Calculated properties

## tetragonal MoB (molybdenum monoboride) (space group No. 141)
r²SCAN results
ρλ along the worst axis: 14.4 ×10⁻¹⁶ Ω m²

## triclinic La₃RuPd (space group No. 2)
r²SCAN results
ρλ along the worst axis: 30.6 ×10⁻¹⁶ Ω m²

## V6MoGe (space group Cmmm)
r²SCAN results
ρλ along the worst axis: 20.7 ×10⁻¹⁶ Ω m²

## tetragonal CrH₂ (chromium dihydride) (space group No. 139)
r²SCAN results
ρλ along the worst axis: 29.0 ×10⁻¹⁶ Ω m²

## tetragonal V₃FePt₁₂ (space group No. 123)
r²SCAN results
ρλ along the worst axis: 23.7 ×10⁻¹⁶ Ω m²
current spin polarization: 9 %

## tetragonal Zr₂Ni₉Al (space group No. 123)
r²SCAN results
ρλ along the worst axis: 42.3 ×10⁻¹⁶ Ω m²
current spin polarization: 4 %

## orthorhombic BaMg₄Si₂ (space group No. 65)
r²SCAN results
ρλ along the worst axis: 29.6 ×10⁻¹⁶ Ω m²

## rhombohedral Ba₂RhIr (space group No. 160)
r²SCAN+rVV10 results
ρλ along the worst axis: 145 ×10⁻¹⁶ Ω m²
current spin polarization: 17 %

## tetragonal Pd₂InO₄ (space group No. 88)
r²SCAN results
ρλ along the worst axis: 628 ×10⁻¹⁶ Ω m²

## BaAg2GaGe (space group P4/nmm)
r²SCAN results
ρλ along the worst axis: 26.0 ×10⁻¹⁶ Ω m²

## Mg2Pd5InSi2 (space group P4/mbm)
r²SCAN results
ρλ along the worst axis: 23.3 ×10⁻¹⁶ Ω m²

## TiPd5Al (space group P4/mmm)
r²SCAN results
ρλ along the worst axis: 32.0 ×10⁻¹⁶ Ω m²

## monoclinic Ag₂Te₃Se₄ (space group No. 15)
r²SCAN+rVV10 results
ρλ along the worst axis: 83.0 ×10⁻¹⁶ Ω m²

## Y2Ni3CuAs4 (space group P-4m2)
r²SCAN results
ρλ along the worst axis: 28.2 ×10⁻¹⁶ Ω m²

## monoclinic Ca₅Ag₂Bi₅ (space group No. 12)
r²SCAN+rVV10 results
ρλ along the worst axis: 82.5 ×10⁻¹⁶ Ω m²

## NbVAl6 (space group P4/mmm)
r²SCAN results
ρλ along the worst axis: 98.3 ×10⁻¹⁶ Ω m²